| formula | space group | case | theory | remark | result |
|---|---|---|---|---|---|
| Hf3S3Se2Te | #8 | free-standing 2D crystal, number of layers: 1 | HSE06+D3 | - | ionization energy 5.49 eV |
| Pd4Pt5Rh(110) surface | #123 | d_slab = 7.8 Å | r2SCAN+SOC | - | density of states within about 0.2 eV of the Fermi level 1.497 states/eV per atom |
| Y4ScSb5 | I4/m | (100) surface, 19.1 Å film | BEEF-vdW | doubtful: it includes the strain energy of another functional's geometry | surface energy 0.79 J/m² |
| Ge3HfPRh6 | #187 | As_Ge, 1/9 substitution | r²SCAN | - | lattice constant a 7.049 Å; lattice constant c 3.758 Å; mean distance from the doped site to its 6 nearest neighbours 2.487 Å; change in volume per atom 0.153 % |
| AgCu2Pt9 | #123 | In_Ag, 1/4 substitution | PBEsol | - | density of states within about 0.4 eV of the Fermi level 0.841 states/eV per atom |
| MgS4Se2Zn5 | #156 | I_Se (next to 3 Mg and 1 Zn), 1/6 substitution | SevenNet-0+D3(BJ) (machine-learned potential) | - | substitution energy 0.37 eV |
| Ti4Nb4Zn | I4/mmm | (100) surface, 4.7 Å film | HSE06 | - | work function 3.58 eV |
| Mg2O8V2Zn | #12 | - | HSE06 | - | bulk modulus 124 GPa |
| CsAgCl2 | P4/nmm | (100) surface, 9.9 Å film | r2SCAN+D3(BJ) | - | electron affinity 2.64 eV |
| Cr2MoN4Nb | #156 | - | HSE06 | - | computed band gap 0.00 eV |
| CaInNi5 | #12 | Ag_Ni (6-fold site), 1/30 substitution | HSE06 | - | density of states within about 0.4 eV of the Fermi level 0.330 states/eV per atom; spin polarisation near the Fermi level -2.61 %; net spin moment of the cell 13.46 μB; largest spin moment on one atom 0.960 μB |
| TiMo2Al2 | - | (100) film, about 10 Å thick (on the ordered crystal's own axes), with Co for the outermost Al | optB88-vdW | - | magnetic moment 0.18 μB per atom |